We ran PBEsol on rock salt tin monoarsenide [Fm-3m] (ε_[001] = +1%, uniaxial) and found that its average DOS within approximately ±0.2 eV of the Fermi level is 0.313 states/eV per atom, its average Fermi velocity is 14.98 10⁵ m/s, its directionally averaged bare plasma frequency is 8.866 eV, its in-plane Drude plasma frequency is 8.892 eV, its c-axis Drude plasma frequency is 8.812 eV and its direction-averaged ρλ is 9.277 10⁻¹⁶ Ω m². When WMoN2 [P-6m2] is calculated with RPBE, the average DOS within approximately ±0.2 eV of the Fermi level is 0.558 states/eV per atom and the average Fermi velocity is 5.931 10⁵ m/s. We ran PBEsol+D3 on hexagonal Li3P [P63/mmc] (+2% biaxial strain in the (0001) plane, other dimensions held) and found that its strain-induced change in total energy is 4.433 meV/atom and its half-trace of the in-plane stress tensor (compression negative) is 2.430 GPa. We ran SCAN on CsCl-type PdCa [Pm-3m] and found that its computed band gap E_g is 0.00 eV.